formula & system & theory & remark & isotropic hyperfine constant a$_{iso}$ of ¹³⁹La [MHz] & anisotropic ¹³⁹La hyperfine coupling constant b (A∥ = a + 2b) [MHz] \\
\hline
A-La$_{2}$O$_{3}$ & Al substituting for La (AlLa), charge -1, spin 1/2, about Cs symmetry, nucleus: La with 7 O at 2.32 to 2.73 Å, 3.86 Å from the atom with the most spin, mean of 2 alike & r2SCAN on HSE06 geometries & hardly checked against measurements for such a metal; the cell is far too small for this state; the orbital term is left out, and may be large; the isotropic part lacks core polarization & 19.2 & -0.37 \\